r2SCAN+D3(BJ)-ATM predicts that AlGa3N2P2 [P3m1] (remark: doubtful: the cell and its end members may not have kept one structure) has an energy of mixing from Al2NP and Ga2NP in the P3m1 structure of 31.08 meV/atom.